Computed values

| Formula | System | Functional | Remark | Standard-state Gibbs free energy change (25 °C) [kJ mol⁻¹] |
|---|---|---|---|---|
| the aqueous conversion of [Fe(C3H4N2)2(OH)(H2O)3]²⁺ (octahedral, sextet, ligand bound by 2 ring N, protonated at ring N ×2) to [Fe(C3H4N2)2(OH)(H2O)2]²⁺ (trigonal bipyramidal, sextet, ligand bound by 2 ring N, protonated at ring N ×2) | balanced by liquid water; ligand, in any protonation state: imidazole | ωB97M-V/SMD//B3LYP-D4 with no outer waters | not checked against measurements | 17.3 |
| aqueous conversion of [TaO(C7H4O3)(OH)2(H2O)]⁻ (distorted octahedral, singlet, ligand bound by 1 carboxyl O and 1 phenolic O) to [Ta(C7H4O3)(OH)4]⁻ (octahedral, singlet, ligand bound by 1 carboxyl O and 1 phenolic O) | balanced by liquid water; ligand, in any protonation state: salicylate | ωB97M-V/SMD//B3LYP-D4 with no outer waters | not checked against measurements | -2.0 |
| aqueous conversion of [Fe(C7H4O3)(H2O)4]⁺ (octahedral, sextet, ligand bound by 1 carboxyl O and 1 phenolic O) to [Fe(C7H5O3)(OH)(H2O)4]⁺ (octahedral, sextet, ligand bound by 1 carboxyl O, protonated at phenolic O) | balanced by liquid water; ligand, in any protonation state: salicylate | ωB97M-V/SMD//B3LYP-D4 with 12 explicit outer waters and a learned potential's vibrations | not checked against measurements; unsure by about 10 kJ/mol | 34.0 |
| [GaI2(H2O)4]⁺(aq) → [GaI2(H2O)3]⁺(aq) step (octahedral → TBP, both in the singlet state) | balancing H2O in the liquid state | r2SCAN-D4/SMD//B3LYP-D4 with no outer waters | not checked against measurements | 2.7 |
| the aqueous conversion of [Co(C6H4O7)(H2O)3]⁻ (octahedral, singlet, ligand bound by 1 alcohol O and 2 carboxyl O) to [Co(C6H5O7)(OH)(H2O)2]⁻ (octahedral, singlet, ligand bound by 1 alcohol O and 2 carboxyl O, protonated at carboxyl O) | balanced by liquid water; ligand, in any protonation state: citrate | LC-ωPBE-D3(BJ)/SMD//B3LYP-D4 with no outer waters | not checked against measurements | -0.5 |
| aqueous conversion of [Ni(C3H4N2)2(OH)(H2O)3]⁺ (octahedral, triplet, ligand bound by 2 ring N, protonated at ring N ×2) to [Ni(C3H3N2)(C3H4N2)(H2O)4]⁺ (octahedral, triplet, ligand bound by 2 ring N, protonated at ring N) | balanced by liquid water; ligand, in any protonation state: pyrazole | PBE0-D3(BJ)/SMD//B3LYP-D4 with no outer waters | not checked against measurements | -4.0 |
| the aqueous conversion of [WO3(C6H5O)(OH)]²⁻ (distorted trigonal bipyramidal, singlet, ligand bound by 1 phenolic O) to [WO2(C6H5O)(OH)3]²⁻ (octahedral, singlet, ligand bound by 1 phenolic O) | balanced by liquid water; ligand, in any protonation state: phenolate | ωB97M-V/SMD//B3LYP-D4 with no outer waters | not checked against measurements | 15.7 |
| aqueous conversion of [Ga(C3H4N2)2(OH)(H2O)3]²⁺ (octahedral, singlet, ligand bound by 2 ring N, protonated at ring N ×2) to [Ga(C3H4N2)2(OH)(H2O)2]²⁺ (trigonal bipyramidal, singlet, ligand bound by 2 ring N, protonated at ring N ×2) | balanced by liquid water; ligand, in any protonation state: imidazole | ωB97M-V/SMD//B3LYP-D4 with no outer waters | not checked against measurements | 2.3 |
| aqueous conversion of [Au(C2H3O2)(OH)(H2O)2]⁺ (square planar, singlet, ligand bound by 1 carboxyl O) to [Au(C2H4O2)(OH)2(H2O)]⁺ (square planar, singlet, ligand bound by 1 carboxyl O, protonated at carboxyl O) | balanced by liquid water; ligand, in any protonation state: acetate | ωB97M-V/SMD//B3LYP-D4 with no outer waters | not checked against measurements | -2.5 |
| the aqueous conversion of [WO(C4H4O6)(OH)(H2O)] (distorted square pyramidal, doublet, ligand bound by 1 alcohol O and 1 carboxyl O, protonated at alcohol O and carboxyl O) to [W(C4H4O6)(OH)3(H2O)] (octahedral, doublet, ligand bound by 1 alcohol O and 1 carboxyl O, protonated at alcohol O and carboxyl O) | balanced by liquid water; ligand, in any protonation state: L-tartrate | r2SCAN-D4/SMD//B3LYP-D4 with no outer waters | not checked against measurements | 8.9 |
| aqueous conversion of [La(C4H3O6)(H2O)6] (tricapped trigonal prismatic, singlet, ligand bound by 1 alcohol O, 1 alcohol OH and 1 carboxyl O, protonated at coordinated alcohol O) to [La(C4H3O6)(H2O)5] (dodecahedral, singlet, ligand bound by 1 alcohol O, 1 alcohol OH and 1 carboxyl O, protonated at coordinated alcohol O) | balanced by liquid water; ligand, in any protonation state: L-tartrate | PBE0-D3(BJ)/SMD//B3LYP-D4 with no outer waters | not checked against measurements | -6.2 |
| aqueous conversion of [Sn(C2H3O2)(OH)(H2O)] (distorted trigonal pyramidal, singlet, ligand bound by 1 carboxyl O) to [Sn(C2H3O2)(OH)] (trigonal pyramidal, singlet, ligand bound by 2 carboxyl O) | balanced by liquid water; ligand, in any protonation state: acetate | PBE0-D3(BJ)/SMD//B3LYP-D4 with no outer waters | not checked against measurements | 3.9 |
| the aqueous conversion of [Cd(H3SiO4)(OH)(H2O)4] (distorted octahedral, singlet, ligand bound by 1 O, protonated at O ×3) to [Cd(H3SiO4)(OH)(H2O)2] (tetrahedral, singlet, ligand bound by 1 O, protonated at O ×3) | balanced by liquid water; ligand, in any protonation state: silicate | LC-ωPBE-D3(BJ)/SMD//B3LYP-D4 with no outer waters | not checked against measurements | -12.7 |
| the aqueous conversion of [Zn(C2H3O2)3(H2O)3]⁻ (octahedral, singlet, ligand bound by 3 carboxyl O) to [Zn(C2H3O2)3(H2O)2]⁻ (trigonal bipyramidal, singlet, ligand bound by 3 carboxyl O) | balanced by liquid water; ligand, in any protonation state: acetate | PBE0-D3(BJ)/SMD//B3LYP-D4 with no outer waters | not checked against measurements | -14.5 |
| aqueous conversion of [Ce(C7H4O3)(H2O)6]⁺ (square antiprismatic, doublet, ligand bound by 1 carboxyl O and 1 phenolic O) to [Ce(C7H4O3)(H2O)5]⁺ (capped trigonal prismatic, doublet, ligand bound by 1 carboxyl O and 1 phenolic O) | balanced by liquid water; ligand, in any protonation state: salicylate | r2SCAN-D4/SMD//B3LYP-D4 with no outer waters | not checked against measurements; Ce's f orbital was held fixed, which can move it by several kJ/mol | 0.8 |
| aqueous conversion of [TiO(H3SiO4)2(OH)2]²⁻ (distorted square pyramidal, singlet, ligand bound by 2 O, protonated at O ×6) to [Ti(H3SiO4)2(OH)4]²⁻ (octahedral, singlet, ligand bound by 2 O, protonated at O ×6) | balanced by liquid water; ligand, in any protonation state: silicate | ωB97M-V/SMD//B3LYP-D4 with no outer waters | not checked against measurements | 11.2 |
| aqueous conversion of [Ti(C3H2O4)(H2O)4]⁺ (octahedral, doublet, ligand bound by 2 carboxyl O) to [Ti(C3H3O4)(OH)(H2O)3]⁺ (octahedral, doublet, ligand bound by 2 carboxyl O, protonated at carboxyl O) | balanced by liquid water; ligand, in any protonation state: malonate | PBE0-D3(BJ)/SMD//B3LYP-D4 with no outer waters | not checked against measurements | 14.1 |
| the aqueous conversion of [ReO2(C6H6O7)(OH)(H2O)] (distorted octahedral, singlet, ligand bound by 1 alcohol O and 1 carboxyl O, protonated at carboxyl O ×2) to [ReO2(C6H6O7)(OH)] (octahedral, singlet, ligand bound by 1 alcohol O and 2 carboxyl O, protonated at carboxyl O ×2) | balanced by liquid water; ligand, in any protonation state: citrate | PBE0-D3(BJ)/SMD//B3LYP-D4 with no outer waters | not checked against measurements | -14.7 |
| aqueous conversion of [Fe(CH2N5)2(H2O)4] (octahedral, quintet, ligand bound by 2 ring N) to [Fe(CH2N5)2(H2O)3] (trigonal bipyramidal, quintet, ligand bound by 2 ring N) | balanced by liquid water; ligand, in any protonation state: 5-aminotetrazolate | ωB97M-V/SMD//B3LYP-D4 with 12 explicit outer waters and a learned potential's vibrations | not checked against measurements; unsure by about 10 kJ/mol | 23.0 |
| aqueous conversion of [Hg(C6H5N3)(H2O)5]²⁺ (distorted octahedral, singlet, ligand bound by 1 ring N, protonated at ring N) to [Hg(C6H5N3)(H2O)4]²⁺ (square pyramidal, singlet, ligand bound by 1 ring N, protonated at ring N) | balanced by liquid water; ligand, in any protonation state: benzotriazole | r2SCAN-D4/SMD//B3LYP-D4 with no outer waters | not checked against measurements | 0.6 |
| aqueous conversion of [Sn(C6H4O7)(H2O)]²⁻ (seesaw, singlet, ligand bound by 1 alcohol O and 2 carboxyl O) to [Sn(C6H5O7)(OH)(H2O)]²⁻ (square pyramidal, singlet, ligand bound by 1 alcohol OH and 2 carboxyl O, protonated at coordinated alcohol O) | balanced by liquid water; ligand, in any protonation state: citrate | ωB97M-V/SMD//B3LYP-D4 with 12 explicit outer waters and a learned potential's vibrations | not checked against measurements; unsure by about 10 kJ/mol | 51.0 |
| the aqueous conversion of [TeO(C3H3O4)2(OH)3]⁻ (octahedral, singlet, ligand bound by 2 carboxyl O, protonated at carboxyl O ×2) to [TeO(C3H2O4)(C3H3O4)(OH)2]⁻ (octahedral, singlet, ligand bound by 3 carboxyl O, protonated at carboxyl O) | balanced by liquid water; ligand, in any protonation state: malonate | PBE0-D3(BJ)/SMD//B3LYP-D4 with no outer waters | not checked against measurements | -0.1 |
| aqueous conversion of [Bi(CH3N5)(OH)2(H2O)3]⁺ (distorted octahedral, singlet, ligand bound by 1 ring N, protonated at ring N) to [Bi(CH3N5)(OH)2(H2O)]⁺ (seesaw, singlet, ligand bound by 1 ring N, protonated at ring N) | balanced by liquid water; ligand, in any protonation state: 5-aminotetrazolate | ωB97M-V/SMD//B3LYP-D4 with no outer waters | not checked against measurements | -17.9 |
| the aqueous conversion of [ReO3(C3H3O4)(H2O)2] (distorted octahedral, singlet, ligand bound by 1 carboxyl O, protonated at carboxyl O) to [ReO3(C3H3O4)(H2O)] (octahedral, singlet, ligand bound by 2 carboxyl O, protonated at carboxyl O) | balanced by liquid water; ligand, in any protonation state: malonate | PBE0-D3(BJ)/SMD//B3LYP-D4 with no outer waters | not checked against measurements | -1.2 |
| aqueous conversion of [Ru(NH3)4(H2O)2]⁴⁺ (octahedral, triplet) to [Ru(NH3)4(H2O)3]⁴⁺ (capped trigonal prismatic, singlet) | balancing H2O in the liquid state | PBE0-D3(BJ)/SMD//B3LYP-D4 with no outer waters | not checked against measurements | 31.4 |
| aqueous conversion of [ZnI2(H2O)2] (tetrahedral, singlet) to [ZnI2(H2O)4] (octahedral, singlet) | balancing H2O in the liquid state | ωB97M-V/SMD//B3LYP-D4 with no outer waters | not checked against measurements | 31.4 |
| aqueous conversion of [Sn(SO4)2]²⁻ (distorted pyramidal, with the ion at the apex, singlet, ligand bound by 4 sulfuryl O) to [Sn(SO4)2(H2O)]²⁻ (seesaw, singlet, ligand bound by 3 sulfuryl O) | balanced by liquid water; ligand, in any protonation state: sulfate | LC-ωPBE-D3(BJ)/SMD//B3LYP-D4 with no outer waters | not checked against measurements | 3.1 |
| aqueous conversion of [TiO(C9H7NO)(H2O)4]²⁺ (distorted octahedral, singlet, ligand bound by 1 phenolic O, protonated at ring N) to [TiO(C9H7NO)(H2O)3]²⁺ (trigonal bipyramidal, singlet, ligand bound by 1 phenolic O, protonated at ring N) | balanced by liquid water; ligand, in any protonation state: 8-hydroxyquinolinate | LC-ωPBE-D3(BJ)/SMD//B3LYP-D4 with no outer waters | not checked against measurements | -1.3 |
| aqueous conversion of [La(C6H4O2)(OH)(H2O)4] (distorted pentagonal bipyramidal, singlet, ligand bound by 2 phenolic O) to [La(C6H4O2)(OH)(H2O)5] (dodecahedral, singlet, ligand bound by 2 phenolic O) | balanced by liquid water; ligand, in any protonation state: catecholate | PBE0-D3(BJ)/SMD//B3LYP-D4 with no outer waters | not checked against measurements | 11.2 |
| the aqueous conversion of [La(C2HO4)(H2O)7]²⁺ (capped square antiprismatic, singlet, ligand bound by 2 carboxyl O, protonated at carboxyl O) to [La(C2HO4)(H2O)8]²⁺ (capped square antiprismatic, singlet, ligand bound by 1 carboxyl O, protonated at carboxyl O) | balanced by liquid water; ligand, in any protonation state: oxalate | LC-ωPBE-D3(BJ)/SMD//B3LYP-D4 with no outer waters | not checked against measurements | 12.9 |
| aqueous conversion of [Cu(C6H6NO6)(H2O)2]⁻ (octahedral, doublet, ligand bound by 1 amine N and 3 carboxyl O) to [Cu(C6H6NO6)(H2O)]⁻ (trigonal bipyramidal, doublet, ligand bound by 1 amine N and 3 carboxyl O) | balanced by liquid water; ligand, in any protonation state: nitrilotriacetate | r2SCAN-D4/SMD//B3LYP-D4 with no outer waters | not checked against measurements | -8.3 |
| aqueous conversion of [Zn(CH2N5)(OH)(H2O)3] (distorted trigonal bipyramidal, singlet, ligand bound by 1 ring N) to [Zn(CH2N5)(OH)(H2O)2] (tetrahedral, singlet, ligand bound by 1 ring N) | balanced by liquid water; ligand, in any protonation state: 5-aminotetrazolate | ωB97M-V/SMD//B3LYP-D4 with no outer waters | not checked against measurements | -3.4 |